- B3As2Sb [P-4m2]: SCAN (remark: doubtful: it includes the strain energy of another functional's geometry) formation energy 0.11 eV/atom
- CsPdO6Br [P312]: HSE lowest optical phonon at the zone centre (negative if imaginary) 49.77 cm⁻¹
- CdCN2 [R-3m], +1.5% uniaxial strain along [11-20]: HISS calculated smallest direct gap 4.285 eV
- ordered Sn<sub>0.5</sub>Ge<sub>0.25</sub>Si<sub>0.25</sub> [P-4m2], (001) in-plane biaxial strain of -1%: GFN1-xTB (tight binding) energy relative to the unstrained cell 1.235 meV/atom, mean in-plane stress, positive in tension -0.704 GPa
- Sn<sub>2</sub>Ge<sub>2</sub>SeTe<sub>3</sub> [R3m]: r2SCAN+rVV10 lattice constant a 4.254 Å, lattice constant c 43.46 Å, density 6.175 g/cm³, mean distance to the nearest neighbour 2.885 Å
- Y<sub>3</sub>Zn<sub>2</sub>In [P4/mmm]: r2SCAN+SOC density of states within about 0.2 eV of the Fermi level 0.724 states/eV per atom
- Sc3Y2GaN6 [P-6m2]: rev-vdW-DF2 volume 14.4 Å³/atom
- pyrite-type GeN<sub>2</sub>, +1.5% (001) biaxial strain, out-of-plane dimension fixed: HSE calculated band gap 3.46 eV
- Ca3Ag2Ga [P4/mmm]: AM05 density of states within about 0.2 eV of the Fermi level 0.611 states/eV per atom
- Ag<sub>2</sub>HgPbSTe<sub>3</sub> [Cm]: PET-OMAD-S (machine-learned potential) volume 31.1 Å³/atom
- CdRhNiHg [F-43m], lattice parameters set to CdRhNiIn values: rMS-RPBEl magnetic moment 0.00 μB/atom
- ScPt<sub>2</sub>Ag [P4/mmm]: r2SCAN+SOC volume 16.8 Å³/atom